Q: What does r²SCAN+rVV10 give for C₁₀H₁₈MnN₂O₈ (P2₁/c, no. 14)?
A: The maximum phonon wavenumber is 3310 1/cm, the average phonon frequency is 1121 1/cm, the Debye characteristic temperature from the first moment of the phonon spectrum is 2150 K, the maximum phonon gap width Δω_max is 1207 1/cm, the zero-point energy is 208.4 meV/atom and the isochoric specific heat capacity (298 K) is 1.15 J g⁻¹ K⁻¹.

Task: estimate the r2SCAN result for half-Heusler ScRhTe.
Answer: maximum phonon wavenumber 260 1/cm, frequency of the uppermost LO branch as q → 0 249 1/cm, average phonon frequency 165 1/cm, Debye characteristic temperature from the first moment of the phonon spectrum 317 K, maximum phonon gap width Δω_max 33 1/cm and zero-point energy 30.8 meV/atom

Task: estimate the r²SCAN+U result for Ca₂Mo₃O₈ (P-1, no. 2).
Answer: maximum phonon wavenumber 729 1/cm, frequency of the uppermost LO branch as q → 0 728 1/cm, average phonon frequency 353 1/cm, Debye characteristic temperature from the first moment of the phonon spectrum 678 K, maximum phonon gap width Δω_max 0 1/cm and zero-point energy 65.7 meV/atom

Q: What does r2SCAN give for MgCuP (Pnma, no. 62)?
A: The maximum phonon wavenumber is 359 1/cm, the frequency of the uppermost LO branch as q → 0 is 359 1/cm, the average phonon frequency is 204 1/cm, the Debye characteristic temperature from the first moment of the phonon spectrum is 391 K, the maximum phonon gap width Δω_max is 0 1/cm and the zero-point energy is 37.9 meV/atom.

Q: What does r2SCAN give for Cu2ZnSiTe2Se2 (C2)?
A: The maximum phonon wavenumber is 388 1/cm, the frequency of the uppermost LO branch as q → 0 is 388 1/cm, the average phonon frequency is 158 1/cm, the Debye characteristic temperature from the first moment of the phonon spectrum is 303 K, the maximum phonon gap width Δω_max is 137 1/cm and the zero-point energy is 29.4 meV/atom.

Task: estimate the r2SCAN result for Pd₅Se₈ (F-43m, no. 216).
Answer: maximum phonon wavenumber 245 1/cm, average phonon frequency 156 1/cm, Debye characteristic temperature from the first moment of the phonon spectrum 300 K, maximum phonon gap width Δω_max 15 1/cm, zero-point energy 29.1 meV/atom and isochoric specific heat capacity (298 K) 0.264 J g⁻¹ K⁻¹

Task: estimate the r2SCAN result for Ba₃Mn₂S₇ (I4/mmm, no. 139).
Answer: maximum phonon wavenumber 316 1/cm, average phonon frequency 148 1/cm, Debye characteristic temperature from the first moment of the phonon spectrum 283 K, maximum phonon gap width Δω_max 0 1/cm, zero-point energy 27.5 meV/atom and isochoric specific heat capacity (298 K) 0.381 J g⁻¹ K⁻¹

Q: What does r2SCAN give for NdBO₃ (Pnma, no. 62)?
A: The maximum phonon wavenumber is 1412 1/cm, the frequency of the uppermost LO branch as q → 0 is 1412 1/cm, the average phonon frequency is 498 1/cm, the Debye characteristic temperature from the first moment of the phonon spectrum is 955 K, the maximum phonon gap width Δω_max is 293 1/cm and the zero-point energy is 92.6 meV/atom.